rev-vdW-DF2 gives a 2D slab of monoclinic niobium tungsten sulfide NbWS4 in Pm (1 layer) a cleaving energy of 0.53 J m-2.
MACE-MPA-0+D3(BJ) (machine-learned potential) predicts that a 2D slab of 4H-S2Sn in P63mc (2 layers) has a cleaving energy of 0.37 J m-2.